Calculated properties

| Crystal | Symmetry | Method | Remark | Result |
|---|---|---|---|---|
| tetragonal yttrium dicarbide | I4/mmm, no. 139 | DFT-r2SCAN | without LO-TO splitting | highest optical phonon frequency at Γ 1679 cm^-1 |
| stolzite (lead tungstate) | - | PET-OMAD-S (machine-learned potential) | - | arithmetic mean of the Voigt and Reuss shear moduli 23.05 GPa; E_Hill 62.32 GPa; elastic stiffness coefficient c11 106.5 GPa; elastic stiffness coefficient c12 68.68 GPa; elastic stiffness coefficient c13 50.12 GPa; elastic stiffness coefficient c33 89.03 GPa |
| trigonal CdZn2Se2Te | P3m1, no. 156 | PET-OMAD-S (machine-learned potential) | without LO-TO splitting | highest optical phonon frequency at Γ 223 cm^-1 |
| cubic TaWMoIr | F-43m, no. 216 | DFT-PBEsol | - | density ρ 17.36 g/cc; average distance from each atom to its closest neighbor 2.727 Å; unit cell dimension a 6.299 Å; average of the 8 shortest interatomic distances from the Ir site 2.727 Å |